Simulation summary

[r²SCAN on r²SCAN+rVV10 geometries] p(2×2) asymmetric-dimer reconstruction of clean Si(100), surface Si atom (bonded to 3 Si, and to C of the adsorbate; 0.4 Å below the adsorbate-free surface's top heavy atom) beside intact adsorbed EtCOOH, 0.85 nm⁻² coverage: Q_Bader of Si (ground state) = 0.60 e, Si Bader charge (core-hole state, incl. hole charge) = -0.95 e
[r²SCAN on r²SCAN+rVV10 geometries] am-SiO2 with a surface concentration of 4.1 Si-CH3 moieties per nm², surface Si atom (bonded to 3 O, and to O of the adsorbate; 2.1 Å below the adsorbate-free surface's top heavy atom) beside reacted CO2 (turned into C2H3O2 (with CH3 from the slab, on Si)), 0.69 nm⁻² coverage (remark: one small patch, and a learned potential made the glass; other products may be lower): Q_Bader of Si (ground state) = 3.22 e, Si Bader charge (core-hole state, incl. hole charge) = 3.47 e
[r²SCAN on r²SCAN+rVV10 geometries] bare β-Si3N4 (0001) surface, surface Si atom (bonded to 3 N, and to Cl of the adsorbate; 0.3 Å below the adsorbate-free surface's top heavy atom; one of 3 alike) beside intact adsorbed HfCl4, 0.67 nm⁻² coverage (remark: the surface is metastable, as it has a lower form; partly dissociated, with a bond stretched by over 18%): Q_Bader of Si (ground state) = 3.02 e, Si Bader charge (core-hole state, incl. hole charge) = 2.83 e
[r2SCAN meta-GGA] 4H-SiC, phosphorus incorporated on the carbon sublattice, 4H polytype, charge +1, on the C site with 4 Si at 1.89 Å, atom: Si with 3 C at 1.85 Å and 1 P at 2.15 Å, 2.1 Å from the defect: QTAIM atomic charge of Si in the ground state = 2.69 e, Si Bader charge variation ΔQ with respect to the perfect lattice = -0.05 e
[r²SCAN on r²SCAN+rVV10 geometries] bare CoSi2(111), ending in a Si-Co-Si trilayer, surface Si atom (bonded to 3 Co and 2 Si, and to N of the adsorbate; 0.1 Å above the adsorbate-free surface's top heavy atom; one of 3 alike) beside intact adsorbed Hf(NMe2)4, coverage 0.91 per nm²: Q_Bader of Si (ground state) = 0.91 e, Si Bader charge (core-hole state, incl. hole charge) = 0.05 e
[r²SCAN on r²SCAN+rVV10 geometries] uncovered (0001) face of ruthenium, Si atom (in SiH; bonded to H, and to 3 Ru of the surface; one of 2 alike) of reacted Si2H6 (split into H2Si2 (on Ru) and 4 × H (on Ru)), 0.99 nm⁻² coverage (remark: other products may be lower): Q_Bader of Si (ground state) = 1.44 e, Si Bader charge (core-hole state, incl. hole charge) = 0.32 e, adsorbate Bader electron gain in the core-hole state (overstates charge transfer) = 1.75
[r²SCAN on r²SCAN+rVV10 geometries] bare NiSi(010), in the setting Pnma, whose b is the shortest axis, surface Si atom (bonded to 4 Ni and Si, and to Si of the adsorbate; 0.1 Å above the adsorbate-free surface's top heavy atom) beside intact adsorbed SiH2Cl2, coverage 0.89 per nm² (remark: the thin slab distorts; the surface is metastable, as it has a lower form; at best metastable, as a reacted form is lower): Q_Bader of Si (ground state) = 0.37 e, Si Bader charge (core-hole state, incl. hole charge) = -0.71 e
[r²SCAN on r²SCAN+rVV10 geometries] Mo(110) with half a monolayer of O adsorbed at three-fold hollows in a (2×1) pattern, Si atom (bonded to 4 H) of intact adsorbed SiH4, 0.89 nm⁻² coverage (remark: at best metastable, as a reacted form is lower): Q_Bader of Si (ground state) = 2.56 e, Si Bader charge (core-hole state, incl. hole charge) = 1.42 e, adsorbate Bader electron gain in the core-hole state (overstates charge transfer) = 0.55